r2SCAN gives the nickel chromium sulfide NiCr5S8 (P2/m, no. 10) (temperature: 300 K) (remark: metallic, and in good metals electrons carry most of the heat; the lattice part leaves out scattering by electrons, so may be too high) a phonon thermal conductivity along the a axis of 5.1 W m⁻¹ K⁻¹, a κph ∥ b of 6.7 W m⁻¹ K⁻¹ and a c-axis lattice thermal conductivity of 3.7 W m⁻¹ K⁻¹.
Experimentally, GaAs (F-43m) has a thermal conductivity of 0.46 W/(cm K), or 46 W/(m K) (300 K) and a thermal conductivity of 46 W/(m K) (typical value). r²SCAN+rVV10 gives the gallium arsenide GaAs (P42/mnm, no. 136) (temperature: 300 K) a phonon thermal conductivity along the a axis of 19 W m⁻¹ K⁻¹, a κph ∥ b of 19 W m⁻¹ K⁻¹ and a c-axis lattice thermal conductivity of 29 W m⁻¹ K⁻¹.